DFT results

formula, symmetry, system, theory, result
TaRu2Al3, P4mm, -, rSCAN, D(E) averaged from about 0.2 eV below to about 0.2 eV above E_F 0.330 states/eV per atom
Ga2AlPN2, Imm2, -, PBEsol+D3(BJ), D(E) averaged from about 0.2 eV below to about 0.2 eV above E_F 0.054 states/eV per atom
ordered Ta0.5Nb1.5Ni, Amm2, -0.8% biaxial strain in the (100) plane, BEEF-vdW, volume per atom 15.7 A^3/atom
Li2CdSiSeSTe2, Cm, -, DFT (r2SCAN), volume per atom 26.1 A^3/atom